First-principles data

We ran r2SCAN+rVV10 on NaK<sub>2</sub>SbSeS<sub>3</sub> in Cm and found that its shear modulus is 10 GPa and its Young's modulus is 26 GPa.

When BeRu<sub>2</sub>Si in Fm-3m is calculated with DFT (r2SCAN), the shear modulus is 138 GPa and the Young's modulus is 353 GPa.

We ran r2SCAN+U on V<sub>4</sub>Nb<sub>6</sub>TiO<sub>14</sub> in C2/c and found that its shear modulus is 126 GPa and its Young's modulus is 308 GPa.

We ran DFT (r2SCAN) on GaAuTi in R3m and found that its shear modulus is 49 GPa and its Young's modulus is 130 GPa.

We ran r2SCAN+rVV10 on HfCaN<sub>2</sub> in R-3m and found that its shear modulus is 144 GPa and its Young's modulus is 344 GPa.

We ran DFT (r2SCAN) on IrRhO<sub>4</sub> in Cmmm and found that its shear modulus is 107 GPa and its Young's modulus is 284 GPa.

We ran r2SCAN+U on MgTiTeO6 in P42nm and found that its shear modulus is 103 GPa and its Young's modulus is 261 GPa.

We ran DFT (r2SCAN) on chalcopyrite cadmium silicon diarsenide and found that its shear modulus is 35 GPa and its Young's modulus is 89 GPa.